Simulation summary

At the HSE06 level, the $\mathrm{Sb_{P}}$ defect in Y$_{4}$AsPSe$_{2}$ (space group P2/m) (sublattice concentration 1/4) shows a density of states within about 0.4 eV of the Fermi energy of 0.273 states/eV per atom.

According to SG4, the neutral $\mathrm{Ag_{Ni}}$ defect (6-fold site) in AgNi$_{5}$Se$_{8}$ (space group I-4m2) (28-atom supercell) has a density of states within about 0.4 eV of the Fermi energy of 0.680 states/eV per atom.

According to HLE17, RuO2 (space group Pa-3) has a density of states within about 0.4 eV of the Fermi energy of 0.569 states/eV per atom.

At the PBEsol level, the $\mathrm{Ru_{Ti}}$ defect in TiRh$_{3}$ (space group Pm-3m) (sublattice concentration 1/8) shows a density of states within about 0.4 eV of the Fermi energy of 0.834 states/eV per atom.

According to BEEF-vdW, Sc$_{2}$AlIn$_{3}$Te$_{8}$ (space group C2/m) has a density of states within about 0.4 eV of the Fermi energy of 0.405 states/eV per atom.

At the PBEsol level, the $\mathrm{Sb_{Sn}}$ defect in CrRh$_{6}$Sn (space group P4/mmm) (sublattice concentration 1/4) shows a density of states within about 0.4 eV of the Fermi energy of 0.841 states/eV per atom, a spin polarization near the Fermi level of 13.86 %, a net spin magnetisation per cell of 2.139 μB and a maximum site-projected spin moment of 0.980 μB.

According to LDA, ScV$_{2}$B$_{6}$ (space group P6/mmm) has a density of states within about 0.4 eV of the Fermi energy of 0.328 states/eV per atom.

At the r2SCAN+rVV10 level, the $\mathrm{Sn_{Fe}}$ defect in FeAl$_{6}$ (space group Cmcm) (sublattice concentration 1/4) shows a density of states within about 0.4 eV of the Fermi energy of 0.403 states/eV per atom.